We ran PET-OMAD-S (machine-learned potential) on Mo<sub>2</sub>VTaTi<sub>2</sub> (space group Pmma, no. 51) (2 + 2 superlattice) and found that its polycrystalline shear modulus in the Voigt-Reuss-Hill approximation is 51.70 GPa, its isotropic Young's modulus in the Voigt–Reuss–Hill (VRH) scheme is 140.9 GPa, its Poisson's ratio (Voigt–Reuss–Hill average) is 0.363, its speed of sound (longitudinal, polycrystalline) is 5.162 km s⁻¹, its S-wave velocity of the polycrystalline material is 2.396 km s⁻¹ and its Debye temperature from elastic constants is 319.0 K. When Sr2Pd4As2SbP (space group P4mm) (2 + 2 superlattice) is calculated with DFT (PBE), the D(E) averaged from about 0.4 eV below to about 0.4 eV above E<sub>F</sub> is 0.428 states/eV per atom. When InScB<sub>2</sub>O<sub>6</sub> (space group R32, no. 155) (2 + 2 superlattice) is calculated with DFT (PBEsol), the V/N is 10.2 Å^3/atom. We ran DFT-LDA on Cd<sub>4</sub>SrBaAs<sub>4</sub> (space group P-3m1, no. 164) (2 + 2 superlattice) (remark: doubtful: it includes the strain energy of another functional's geometry) and found that its formation energy per atom is -0.66 eV atom⁻¹. We ran DFT (PBEsol) on PdPtSi (space group I-4m2, no. 119) and found that its lattice parameter a is 4.034 angstrom, its c is 5.618 angstrom, its ρ is 11.97 g cm⁻³, its mean nearest-neighbour distance is 2.458 angstrom and its average distance between Pd and its 4 nearest neighbours is 2.458 angstrom. When WNbS<sub>2</sub>Se<sub>2</sub> (space group Pm, no. 6) (2 + 2 superlattice) is calculated with DFT-LDA, the D(E) averaged from about 0.4 eV below to about 0.4 eV above E<sub>F</sub> is 0.358 states/eV per atom. We ran PET-OMat-S (machine-learned potential) on FePtB2 (space group Pmc21) and found that its V/N is 9.5 Å^3/atom. When CdLaLiAs<sub>2</sub> (space group Pmmm, no. 47) is calculated with PET-OMAD-S (machine-learned potential), the V/N is 21.3 Å^3/atom. When Pt<sub>4</sub>S<sub>3</sub>Se<sub>4</sub>Te (space group P3m1, no. 156) is calculated with DFT-LDA, the calculated E<sub>gap</sub> is 0.00 eV. When MoWSe<sub>2</sub>S<sub>2</sub> (space group P-6m2, no. 187) (2 + 2 superlattice) is calculated with SevenNet-0+D3(BJ) (machine-learned potential), the polycrystalline shear modulus in the Voigt-Reuss-Hill approximation is 22.35 GPa, the isotropic Young's modulus in the Voigt–Reuss–Hill (VRH) scheme is 59.53 GPa, the C11 is 164.2 GPa, the C12 is 91.41 GPa, the C13 is 20.47 GPa and the C33 is 54.05 GPa. We ran WC on C15 V<sub>2</sub>Hf (space group Fd-3m, no. 227) and found that its D(E) averaged from about 0.4 eV below to about 0.4 eV above E<sub>F</sub> is 2.109 states/eV per atom. When ordered ZrS<sub>1.5</sub>Te<sub>0.5</sub> (space group C2, no. 5) is calculated with GLLB-SC, the electron effective mass is 1.03 m_0.